Compound  Symmetry  Theory  Elongation of the Wulff polyhedron  Flatness of the minimum-surface-energy crystal shape  Dominant facet family's share of the equilibrium crystal shape (ECS) area [%]  Area-weighted mean surface energy from the Wulff construction [J m⁻²]  E_f of a 5 nm nanoparticle [eV/atom]  Particle sphericity from the Wulff construction
La8Ni4Br7  C2/m  r2SCAN meta-GGA  1.76  1.34  37  0.39  -1.236  0.83
SRO  Pnma  r2SCAN meta-GGA  1.07  1.03  25  1.34  -1.924  0.95